Calculated properties

1. clean rutile SnO2 (110) surface, ordered monolayer of the sulfonic acid C12H26O3S (R-SO3H → RSO3* + H*, R = dodecyl, H* on a surface anion): BEEF-vdW on rev-vdW-DF2 geometries (remark: this kind of calculation missed its lab check; sensitive to the slab's thickness; at one density or more, not every molecule is bonded to the surface) packing density with the lowest energy per molecule (out of 2.33, 3.11 and 4.66) 2.33 molecules/nm²
2. ZrHfO4 (Cmmm), Co substitutional on Hf: r2SCAN Bader charge of the Co atom (defect charge +2) 1.80 e, Bader charge of the Co atom (defect charge +1) 1.79 e, Bader charge of the Co atom (defect charge 0) 1.72 e, Bader charge of the Co atom (defect charge -2) 1.42 e, Bader charge of the Co atom (defect charge -3) 1.00 e
3. amorphous SiO2 sandwiched between Ru(0001) electrodes with 1.1 additional O atoms/nm², O atom (bonded to 1 Si at 1.61 Å and 1 Ru at 2.04 Å with an angle of 146°; 2.1 Å from the defect's centre; 2.0 Å into the amorphous SiO2 from the electrode's outer plane) at an O vacancy (3.8 Å into the amorphous SiO2 from the electrode's outer plane) in a stack: r2SCAN ΔSCF (remark: atoms' shifts narrowly missed their lab check; one small model of the interface) core-level O 1s binding-energy shift (relative to the same atom without the defect) -0.70 eV
4. uncovered TiN(100) surface, reaction CoCp(CO)2 → Co(C5H5)(CO)* + CO* (dissociative adsorption), in-plane supercell area 1.16 nm²: RPBE//r2SCAN+rVV10 (remark: not checked against measurements; its electronic state is in doubt) adsorption energy before reaction (negative if bound) 0.42 eV, reaction energy (from the separated reactants to the product) 0.70 eV
5. bare Ni(111), ordered monolayer of the thiol C10H5F17S (R-SH → RS* + ½ H2, R = 1H,1H,2H,2H-perfluorodecyl), 3.21 molecules per nm², 1 per cell: BEEF-vdW on rev-vdW-DF2 geometries (remark: not checked against measurements) reaction energy per molecule (from the uncoated surface and the gas, negative if favourable) -2.12 eV, work function of the uncoated surface 5.28 eV
6. 4H-SiC (P63mc), antisite Si on the C sublattice complexed with a Ti substitutional on Si, 4H polytype, charge -1, spin 1/2, on the quasi-cubic site of C and the quasi-cubic site of Si, about Cs symmetry, nucleus: Ti with 4 C at 1.98 to 2.36 Å and 3 Si at 2.35 to 2.64 Å, part of the defect and with the most spin: PBEsol on HSE06 geometries net spin on the atom (in its Voronoi cell) 0.442 electrons
7. Ca-doped layered hexagonal ZnS (33.3% of cation sites, layers held flat), zero pressure, one Zn32Ca16S48 SQS: r2SCAN (remark: not checked against measurements) lattice constant a 4.230 Å, lattice constant c 5.763 Å
8. gaseous GaEtCl2, name: dichloro(ethyl)gallium: G0W0@ωB97X-D3(BJ)//ωB97X-D3(BJ) (remark: not checked against measurements) binding energy of occupied level 8 (counted from the highest, with levels of like energy grouped) 14.8 eV, binding energy of occupied level 9 (counted from the highest, with levels of like energy grouped) 15.9 eV, binding energy of occupied level 10 (counted from the highest, with levels of like energy grouped) 20.9 eV, binding energy of occupied level 11 (counted from the highest, with levels of like energy grouped) 24.4 eV, binding energy of occupied level 12 (counted from the highest, with levels of like energy grouped) 24.6 eV, binding energy of occupied level 13 (counted from the highest, with levels of like energy grouped) 25.0 eV
9. Sc(MeCp) adsorbed on Sc/Si-terminated ScSi(010) (axes c < a < b): rev-vdW-DF2 (remark: this method missed its lab check) formation energy (against Sc(s), CH4(g) and H2(g)) 4.98 eV
10. reaction Ti(N(CH3)2)2Cl2(g) + 2 SiHCl3(g) + 2 H2(g) → TiSi2(s) + 2 CH3NCH2(g) + 8 HCl(g): optB88-vdW//rev-vdW-DF2 (remark: this method missed its lab check, putting depositions too far uphill) electronic reaction energy 9.66 eV, reaction free energy with each gas at 1 bar (200 °C) 6.01 eV, reaction free energy with each gas at 1 bar (300 °C) 5.33 eV, reaction free energy with each gas at 1 bar (400 °C) 4.64 eV
11. Te-doped AlP (F-43m, 3.8×10²⁰ cm⁻³, 1.56% of P sites substituted), periodic charge-neutral doping, pristine r2SCAN lattice constants, SOC not included: HSE06 on r2SCAN geometries (remark: not checked against measurements) Fermi level above the conduction band edge (undoped host with as many electrons in jellium) 0.245 eV
12. HfO2 (Pca21), Mg substitutional on Hf complexed with a Si substitutional on Hf, charge -3, spin 1/2, about C1 symmetry, nucleus: Mg with 6 O at 2.11 to 2.27 Å, part of the defect, 3.19 Å from the atom with the most spin: PBEsol on HSE06 geometries (remark: the electron may be partly the host's own; the sign means little, as η is near 1) quadrupole coupling eQVzz/h of ²⁵Mg 4.16 MHz